Calculated properties

Q: What does HSE06 give for a pair made of a Zr substitutional on Hf and an Y substitutional on Hf (Zr_Hf–Y_Hf) in orthorhombic HfO2 (Pca21, #29) (charge +1, spin 1, about C1 symmetry, nucleus: O with 2 Hf at 2.10 to 2.14 Å, 1 O at 2.31 Å and 1 Y at 2.37 Å, 4.39 Å from the atom with the most spin) (remark: the electron may be partly the host's own)?
A: The a_iso(¹⁷O) is -27.0 MHz, the electron–nuclear dipolar coupling constant T for ¹⁷O (A∥ = A_iso + 2T) is -46.0 MHz, the quadrupolar coupling constant χ of oxygen-17 is -9.78 MHz, the asymmetry of the EFG tensor is 0.13, the spin-up minus spin-down electron count in the atom's Voronoi cell is 0.586 electrons and the net s-electron spin within the atom's projector augmented-wave sphere is 0.011 electrons.

Q: What does DD-PBE0 on HSE06 geometries give for S on O's site in alpha-Al2O3 (R-3c) (charge +1, spin 1/2, about C2 symmetry, nucleus: O with 4 Al at 1.84 to 2.06 Å, 2.74 Å from the atom with the most spin, mean of 2 alike) (remark: this charge is never the stable one)?
A: The a_iso(¹⁷O) is -3.43 MHz, the electron–nuclear dipolar coupling constant T for ¹⁷O (A∥ = A_iso + 2T) is -2.24 MHz, the quadrupolar coupling constant χ of oxygen-17 is 2.50 MHz and the spin-up minus spin-down electron count in the atom's Voronoi cell is 0.011 electrons.

Q: What does r2SCAN on HSE06 geometries give for a pair made of an O-site vacancy and an Y substitutional on Zr (V_O–Y_Zr) in ordered Hf0.5Zr0.5O2 (Pc, #7) (polar orthorhombic phase, Hf and Zr in alternate (001) planes, charge +2, spin 1/2, on the O site with 1 Hf and 2 Zr at a mean 2.11 Å, about C1 symmetry, nucleus: O with 2 Hf at 2.06 to 2.34 Å, 1 Zr at 2.18 Å and 1 O at 2.30 Å, 2.3 Å from the atom with the most spin) (remark: in a test radical the isotropic part was over 25% off the all-electron value)?
A: The a_iso(¹⁷O) is -61.6 MHz and the electron–nuclear dipolar coupling constant T for ¹⁷O (A∥ = A_iso + 2T) is -60.0 MHz.

Q: What does PBEsol on HSE06 geometries give for a Te substitutional on O (Te_O) in baddeleyite (ZrO2) (charge +1, spin 1/2, on the O site with 3 Zr at a mean 2.09 Å, about C1 symmetry, nucleus: O with 4 Zr at 2.09 to 2.38 Å, 2.87 Å from the atom with the most spin) (remark: this charge is never the stable one)?
A: The a_iso(¹⁷O) is -7.01 MHz, the electron–nuclear dipolar coupling constant T for ¹⁷O (A∥ = A_iso + 2T) is -1.78 MHz, the quadrupolar coupling constant χ of oxygen-17 is -1.06 MHz and the spin-up minus spin-down electron count in the atom's Voronoi cell is 0.014 electrons.

Task: estimate the PBEsol on HSE06 geometries result for a pair made of a N substitutional on O and a Ge substitutional on Y (N_O–Ge_Y) in cubic Y2O3 (charge +3, spin 1/2, on the Y site with 6 O at a mean 2.28 Å, about C1 symmetry, nucleus: O with 1 Ge at 1.93 Å and 3 Y at 2.35 to 2.40 Å, 2.93 Å from the atom with the most spin).
Answer: a_iso(¹⁷O) -3.97 MHz, electron–nuclear dipolar coupling constant T for ¹⁷O (A∥ = A_iso + 2T) -2.82 MHz, quadrupolar coupling constant χ of oxygen-17 -4.47 MHz and spin-up minus spin-down electron count in the atom's Voronoi cell 0.017 electrons

Q: What does r2SCAN on HSE06 geometries give for a pair made of a Ti substitutional on Mg and a B substitutional on Mg (Ti_Mg–B_Mg) in periclase (MgO) (charge +2, spin 1/2, about C1 symmetry, nucleus: O with 5 Mg at 2.09 to 2.16 Å and 1 Ti at 2.10 Å, 2.1 Å from the atom with the most spin) (remark: in a test radical the isotropic part was over 25% off the all-electron value)?
A: The a_iso(¹⁷O) is -2.74 MHz and the electron–nuclear dipolar coupling constant T for ¹⁷O (A∥ = A_iso + 2T) is -3.74 MHz.

Task: estimate the PBEsol on HSE06 geometries result for a pair made of a Mg substitutional on Ga and a C substitutional on O (Mg_Ga–C_O) in beta-Ga2O3 (C2/m, #12) (charge 0, spin 1/2, on the O site with 3 Ga at a mean 1.91 Å and the Ga site with 6 O at a mean 2.00 Å, about C1 symmetry, nucleus: O with 1 C at 1.42 Å and 2 Ga at 1.91 to 2.17 Å, 1.42 Å from the atom with the most spin).
Answer: a_iso(¹⁷O) -7.41 MHz, electron–nuclear dipolar coupling constant T for ¹⁷O (A∥ = A_iso + 2T) -24.0 MHz, quadrupolar coupling constant χ of oxygen-17 -6.89 MHz and spin-up minus spin-down electron count in the atom's Voronoi cell 0.140 electrons